When the (10-1) surface of Sn5Te6 in C2/m (slab: large) is calculated with the study of adsorption in HSE06+D4 (starting from r2SCAN's structures), the HSE06+D4 adsorption energy of hydrogen is 0.03 eV.